At the r²SCAN level, the (100) facet of Hf4Ru3Ir [I4/mmm] (6.8 Å film) shows a surface formation energy of 2.27 J m⁻².

According to r2SCAN+SOC, the (101) facet of Ti5Ru4Cu [P4/m] (11.1 Å film) (remark: doubtful: it includes the strain energy of another functional's geometry) has a surface formation energy of 2.74 J m⁻².

At the HSE level, the (010) facet of V3Mo [Immm] (12.8 Å film) (remark: doubtful: it includes the strain energy of another functional's geometry) shows a surface formation energy of 2.83 J m⁻².

At the GGA-PBEsol level, the (110) facet of BaSr2In3 [P4/mmm] (8.6 Å film) shows a surface formation energy of 0.58 J m⁻².

At the GGA-PBEsol level, the (11-20) surface of Ta2WMoC4 [P3m1] (5.9 Å film) shows a surface formation energy of 3.41 J m⁻².

According to GGA-PBEsol, the (100) facet of Fe3PtNi2 [Pmma] (5.5 Å film) has a surface formation energy of 2.66 J m⁻².

At the MACE-MPA-0 (machine-learned potential) level, the (100) facet of perovskite NaCoF3 (11.2 Å film) (remark: not the ground state) shows a surface formation energy of 0.54 J m⁻².

According to GAM, the (100) surface of U2Co2Al [P4/mbm] (3.5 Å film) (remark: doubtful: it includes the strain energy of another functional's geometry) has a surface formation energy of 2.19 J m⁻².

According to PET-OMAD-S+D3(BJ) (machine-learned potential), the (100) facet of Sr5Se4Te [I4/m] (9.9 Å film) has a surface formation energy of 0.80 J m⁻².

According to PET-OMAD-S (machine-learned potential), the (001) facet of Ag4Zn2Ga5 [C2/m] (12.6 Å film) has a surface formation energy of 0.89 J m⁻².

At the HSE level, the (10-10) facet of Ru2Ir2CuAl3 [R-3m] (4.9 Å film) (remark: doubtful: it includes the strain energy of another functional's geometry) shows a surface formation energy of 2.86 J m⁻².

At the r²SCAN level, the (110) facet of MgHfNi2Bi2 [I-42d] (4.4 Å film) shows a surface formation energy of 1.11 J m⁻².